According to r2SCAN+rVV10, one He atom in amorphous ZrO$_2$ network (at one cell's lowest site, centred 2.43 Å from the nearest atom of the undisturbed glass, closest contact He to Zr 2.48 Å) (remark: not checked against measurements; a learned potential made the glass) has a solution energy (from the free gas, negative if bound) of 0.18 eV and a zero-point correction to the solution energy of 0.06 eV.
At the r2SCAN+rVV10 level, wurtzite-structure GaN containing 25 at.% calcium and 12.5 at.% tantalum relative to total cations (stress-free, one quasi-random Ga30Ca12Ta6N48 cell) (remark: not checked against measurements) shows a static permittivity perpendicular to c (at fixed strain) of 12.16 and a static permittivity along c (at fixed strain) of 14.35.
At the PBEsol ΔSCF on r2SCAN+rVV10 geometries level, a Hf atom (in C6H19HfN4; bonded to 3 N, and to 2 O of the surface) of the adsorbed product of the step O-Hf(NEtMe)3* + N2H4 → O-Hf(NEtMe)2(NHNH2)* + HNEtMe (earlier: Hf(NEtMe)4 binds at O-H and loses NEtMe as HNEtMe) on (101) face of alpha-cristobalite SiO$_2$ carrying 4.9 hydroxyls per square nanometre as single silanols (coverage 0.61 per nm²) (remark: its lab check passed, but had no case like this; its calibration, in a metal, may not carry over; the product may have lower forms; less sure for a transition metal in a compound) shows a core-level Hf 4f7/2 binding energy (from the vacuum level of the adsorbate-free surface, calibrated to one measured line) of 20.83 eV.
At the r2SCAN+rVV10 on rev-vdW-DF2 geometries level, an ordered monolayer of the carboxylic acid C12H22O2 (R-COOH → RCOO* + H*, R = undec-10-enyl, H* on a surface anion) on clean ($\bar{1}$11) surface of monoclinic HfO$_2$ (4.58 molecules per nm², 2 per cell) (remark: not checked against measurements) shows a reaction energy per molecule (from the uncoated surface and the gas, negative if favourable) of -3.07 eV.
At the B2GP-PLYP-D3(BJ)//ωB97X-D3(BJ) level, the gas-phase dissociative ionization e⁻ + 2-C5F8 → CF3CCCF2CF2 + F⁺ + 2 e⁻ (parent molecule: octafluoro-2-pentyne) (remark: this method's mean absolute error is over its lab check's limit) shows a thermochemical threshold energy at 0 K of 22.57 eV.
At the B2GP-PLYP-D3(BJ)//ωB97X-D3(BJ) level, dissociative electron attachment to gas-phase MoCl(CO)3 yielding Mo(CO)3⁻ + Cl (remark: not checked against measurements) shows a thermochemical threshold energy at 0 K of 2.19 eV.
According to RPBE, an O vacancy near the interface of monoclinic HfO$_2$(001) on amorphous SiO$_2$ (2.2 Å into the amorphous SiO2 from interface 1, total charge 0, reaction: Si-Si + H2 → Si-H + H-Si) (remark: one path at one site in one model; an end point may not be fully relaxed; may include a change elsewhere in the stack; not checked against measurements) has an energy of the initial state relative to the neutral site alone and H2 in the gas of 0.04 eV.
According to HSE06 + Boltzmann transport with a constant mean free path, BaNb$_4$O$_6$ in P4/mmm, tetragonal (r2SCAN structure) (remark: the same calculation in r2SCAN missed its lab check) has an apparent carrier density from the size of the mean Hall coefficient at 295 K of 3.12 ×10²² cm⁻³ and a Hall mobility at 295 K per nm of mean free path of 0.714 cm²/(V s).
According to RPBE//rev-vdW-DF2, the reaction CHCHCHCHCCHC* → CCHCHCHCCHC* + H* on Rh(111) (remark: not checked against measurements) has a reaction energy (each species adsorbed separately) of -0.12 eV.
According to LDA, the Ruddlesden–Popper (RP) compound Ca$_2$TiO$_4$ ((001) film at -2% biaxial strain, space group Pbca) (remark: not checked against measurements) has a strain energy relative to the stress-free cell of 27.8 meV per formula unit and a mean in-plane stress (positive if tensile) of -2.4 GPa.
According to r2SCAN+rVV10, an adatom of Au on free-standing monolayer 2H-MoTe2 (remark: not checked against measurements) has a formation energy when neutral (from fcc Au) of 2.43 eV.
At the HSE06//r2SCAN+rVV10 level, the removal of one surface atom as NH3(g) on AlN(10-10), with one NH2 on each top Al and one H on each top N, after adsorbing 2.2 HF per nm² (0.93 nm² cell) (remark: not checked against measurements; an upper bound) shows a removal energy (at the easiest site found, with any ligands taken from the surface) of 2.48 eV.
According to ωB97M-V//PBE0-D3(BJ), the gas-phase reaction GeH3(SMe) → GeH3 + SMe (remark: not checked against measurements) has a bond dissociation enthalpy at 298 K of 303.0 kJ/mol, a Gibbs energy of reaction at 298 K and 1 bar of 258 kJ/mol, a Gibbs energy of reaction at 500 K and 1 bar of 227 kJ/mol and a Gibbs energy of reaction at 700 K and 1 bar of 196 kJ/mol.
According to HSE06, aluminum substituting for silicon in 4H-silicon carbide in P6$_3$mc, hexagonal (4H polytype, charge 0, spin 1/2, on the hexagonal site of Si, about C1 symmetry, nucleus: Si with 4 C at 1.85 to 1.90 Å, 1.85 Å from the atom with the most spin, mean of 2 alike) (remark: the cell is far too small for this state; sensitive to the k-mesh) has a net spin on the atom (in its Voronoi cell) of 0.000 electrons, a net s spin on the atom (in its PAW sphere) of -0.001 electrons, a net p spin on the atom (in its PAW sphere) of -0.002 electrons and a net d spin on the atom (in its PAW sphere) of 0.004 electrons.
According to RPBE on rescaled r2SCAN geometries, a substrate-free layer, 0.4 nm thick, parallel to the (001) plane of dimolybdenum nitride in I4$_1$/amd, tetragonal (6 atomic layers, 300 K, current along the less conductive in-plane <100> axis) (remark: not checked against measurements) has a ballistic conductance per width of 1.93 G₀/nm, a ballistic conductance per cross-sectional area of 0.374 ×10¹⁵ S/m², a ratio to the bulk's ballistic conductance per area of 0.405 and a ratio to the bulk's conductivity (at the same constant relaxation time) of 0.241.
According to optB88-vdW//rev-vdW-DF2, Ni/Si-terminated NiSi(111): SiCl$_2$OC(CH$_3$)(CHC(CH$_3$)(O))* -> acac* + SiCl$_2$* (acac: acetylacetonate) (remark: not checked against measurements; the surface itself rearranges) has a reaction energy (each species adsorbed separately) of 0.12 eV.
According to optB88-vdW//rev-vdW-DF2, the reaction RhCp(CO)2* → Rh(cyclo[CCHCHCHCH])(CO)2* + H* on Si-terminated MnP-type RhSi(011) (axes b < a < c) (remark: the same calculation in rev-vdW-DF2 missed its lab check) has an activation barrier from the adsorbed reactant of 1.45 eV and an energy of the transition state relative to the gas-phase reactant of -0.56 eV.
According to ωB97M-V/SMD//B3LYP-D4, the second transition state in the aqueous cleavage of the Si-O bond of Si(OH)2F-OSiH3 (a cluster model of SiO2) by HF with HCl (3 further explicit waters, etchant at 1 mol/L, its parts already together, associative path; at this point: H transfer) has a Si-O Wiberg bond order (bond to the leaving group) of 0.46, an intrinsic atomic orbital charge on the central Si of 1.97 e and an intrinsic atomic orbital charge on the leaving O of -0.92 e.
At the HSE06 on r2SCAN+rVV10 geometries level, monoclinic (P21/c) ZrO2 with Sc on 6.25% of the cation sites, compensating vacancies on 1.56% of the O sites and uncompensated vacancies on 1.56% of the O sites (stress-free, one quasi-random Zr30Sc2O62 cell) (remark: not checked against measurements) shows an energy relative to the polar Pca21 phase of -56.1 meV per formula unit.
At the rev-vdW-DF2 level, the reaction Al(hfac)(CH3)2* → Al(hfac)(CH3)* + CH3* on Al-terminated θ-CuAl2(001) (hfac: hexafluoroacetylacetonate) (remark: the barrier may be too low, as DFT didn't follow the whole path) shows a Al-C distance in the transition state (breaking bond) of 2.74 Å, a magnitude of the transition state's imaginary frequency (rigid slab) of 103 cm-1, a net Bader charge on the adsorbate in the transition state of -2.32 e and a zero-point correction to the forward barrier of -0.01 eV.
At the r2SCAN+rVV10 level, Au ad-cluster of 3 atoms on Ag(111) (unreacted with the surface) (remark: this method missed its lab check) shows an energy of the heaped or upright form less the flat-lying form of 0.88 eV.
At the LC-ωPBE-D3(BJ)/SMD//B3LYP-D4 level, the Ge–Ge bond-breaking reaction between HF$_2$⁻ and GeH(GeH$_3$)(SiH$_3$)-GeH$_3$, a cluster model for SiGe, in water (3 further explicit waters, etchant at 1 mol/L, direct path with no adduct) (remark: this method missed its lab check; ωB97M-V's barriers for Ge and SiGe are far above those from measured etch rates) shows a Gibbs energy barrier at 25 °C (largest rise from the reactants or any minimum reached first) of 166.7 kJ/mol and a log10 of the Eyring rate per bond in s⁻¹ (25 °C, 1 mol/L of etchant) of -16.4.
According to HSE06 on r2SCAN+rVV10 geometries, charge-compensated Nd-doped tetragonal HfO$_2$ (P42/nmc) with Nd on 6.25% of cation sites and vacancies on 1.56% of O sites (stress-free, one quasi-random Hf30Nd2O63 cell) (remark: the same calculation in r2SCAN+rVV10 missed its lab check; the tetragonal cell is distorted, and is tetragonal only on average) has an energy relative to the polar Pca21 phase of 27.3 meV per formula unit.
According to r2SCAN+rVV10//rev-vdW-DF2, the reaction Ir(Cp)* → Ir* + (Cp)* on Ir(111) precovered with 5.8 O per nm² (1.03 nm² cell) (remark: this method puts whole depositions too far uphill) has a reaction energy (each species adsorbed separately) of 0.43 eV.
At the B2GP-PLYP-D3(BJ)//ωB97X-D3(BJ) level, the gas-phase electron-impact dissociative ionization NbF$_3$Cl$_2$ + e⁻ → F⁺ + NbF$_2$Cl$_2$ + 2e⁻ (remark: not checked against measurements) shows a thermochemical threshold energy at 0 K of 22.27 eV.
At the HSE06 on r2SCAN geometries level, an Cu atom inserted into amorphous AlN (charge -1, Fermi level at mid-gap, mean over cells' lowest sites) (remark: not checked against measurements; a learned potential made the glass) shows a solution energy (against a free Cu atom) of -0.70 eV.
At the ωB97M-V//r2SCAN+rVV10 level, GeH$_2$ adsorbed on hydroxylated α-Al$_2$O$_3$(0001) with 15.3 × 10¹⁴ bridging OH per cm² (coverage 0.73 per nm², intact) (remark: not checked against measurements) shows an adsorption energy (negative if bound) of -1.48 eV.
At the r2SCAN level, GaN (wurtzite), B content 4.17% of cation sites ((0001) film at -1% biaxial strain, one quasi-random Ga46B2N48 cell) (remark: not checked against measurements) shows a longitudinal sound speed along c at open circuit of 8.37 km/s.
At the r2SCAN+rVV10 level, the reaction H* + H* → H2(g) (recombinative desorption) at two neighbouring rebonded atoms at a step's foot (Ge-H and Ge-H) on stepped silicon (001)-(2×1) surface, rebonded SB edge structure, all other surface sites capped by Cl (4.73 nm² cell) (remark: not checked against measurements; a state with two lone dangling bonds may have a lower, spin-polarized form) shows a reaction energy (to the separated products) of 1.70 eV, a reaction energy (to the adsorbed products, before desorption) of 1.65 eV and a desorption energy of the gaseous product of 0.06 eV.
According to PBEsol, a Ti vacancy in a stack of monoclinic HfO2(010) between TiN(001) electrodes (in the electrode's outer plane at interface 1, at a site bonded to 5 N + 1 O, 9.4×10¹³ per cm²) (remark: one site in one model; not checked against measurements) has a formation energy at the electrode's Fermi level (against hcp Ti) of 4.72 eV.
At the transition-state theory on optB88-vdW//r2SCAN+rVV10 level, the reaction MoO2Cl2 → MoO2Cl2* (between the inhibitors) at a full inhibitor layer of pyridine (bound by pyridine → C5H4N* + ½ H2; 4.7 per nm²), less one molecule per cell, on bare W(110) surface (1.48 nm² cell, gas at 10 Pa) (remark: not checked against measurements; from a constrained structure, not a true saddle; the inhibitors move aside, over an unknown barrier; the top may be a constrained point on the way into the layer; with estimated vibrations) shows a log10 of the rate constant of the reaction from the adsorbed state in s⁻¹ (400 °C) of 7.5.
At the transition-state theory on rev-vdW-DF2//r2SCAN+rVV10 level, the reaction WF6 → WF5* + F* at a full inhibitor layer of bis(dimethylamino)dimethylsilane (bound by SiMe2(NMe2)2 → SiC4H12N* + C2H6N*; 1.1 per nm²), less one molecule per cell, on bare TiN(100) (1.78 nm² cell, gas at 10 Pa) (remark: not checked against measurements; its electronic state is in doubt; with estimated vibrations) shows a Arrhenius activation energy of the reaction from the adsorbed state (400 °C) of 0.65 eV, a log10 of the rate constant of the reaction from the adsorbed state in s⁻¹ (400 °C) of 8.4, a log10 of the reverse rate constant in s⁻¹ (400 °C) of 0.8 and a log10 of the reaction probability per collision (400 °C) of 0.0.